Relaxed structures from a DFT study of an ordered monolayer of the phosphonic acid C12H27O3P (R-PO(OH)2 → RPO3H* + ½ H2, R = dodecyl) on bare Ir(111)

They can include metastable forms, forms that only their symmetry keeps from distorting, and reference structures, such as a clean host or a free molecule. Many lattices were held, and may come from another functional. Learned potentials proposed many of the starting structures, and made any amorphous part.

A slab (12 C, 26 H, 12 Ir, 3 O and 1 P atoms), relaxed in rev-vdW-DF2 with the first 6 atoms held:
54
Lattice="-4.0664 -2.3477 0 0 -4.6954 0 0 0 42" pbc="T T F"
Ir -2.711 -3.13 1
Ir 0 -3.13 1
Ir -1.355 -0.783 1
Ir -1.355 -3.913 3.213
Ir -2.711 -1.565 3.213
Ir 0 -1.565 3.213
Ir -2.7 -4.696 5.439
Ir -4.061 -2.361 5.447
Ir -1.352 -2.347 5.42
Ir -2.717 -3.132 7.649
Ir 0 -3.134 7.579
Ir -1.357 -5.466 7.656
O -1.486 -5.484 9.807
O -2.629 -3.11 9.805
H -3.487 -4.475 10.248
O -0.134 -2.827 10.439
P -1.593 -2.171 10.445
H -3.092 -6.295 12.153
C -2.082 -2.04 12.177
H -2.189 -3.075 12.55
H -0.98 -4.93 12.657
C -1.159 -1.234 13.093
H -0.169 -1.724 13.158
H -2.75 -5.297 14.411
C -1.766 -1.104 14.491
H -1.984 -2.118 14.883
H -0.703 -4.025 15.149
C -0.902 -5.054 15.507
H -3.979 -3.199 15.581
H -2.535 -4.502 16.813
C -1.554 -5.011 16.889
H -1.782 -1.351 17.209
H -0.525 -3.277 17.697
C -0.717 -4.333 17.974
H -3.789 -2.47 18.028
C -1.383 -4.394 19.349
H -2.367 -3.886 19.303
H -1.606 -5.452 19.594
H -0.364 -2.714 20.264
H -3.622 -6.614 20.502
C -0.553 -3.784 20.478
C -1.216 -3.925 21.848
H -2.208 -3.431 21.828
H -1.421 -4.996 22.044
H -0.192 -2.282 22.825
H -3.467 -6.196 23.024
C -0.393 -3.357 23.004
H -2.056 -3.025 24.341
C -1.072 -3.531 24.362
H -1.292 -4.603 24.521
H -0.014 -1.927 25.395
C -0.242 -2.997 25.528
H -3.347 -5.879 25.607
H -0.767 -3.111 26.489
